{"formula": "TiNi4Si3", "sg": "R3", "xc": "revTPSS", "electronic DOS in a window of about ±0.4 eV centered on the Fermi energy [states/eV per atom]": 0.589}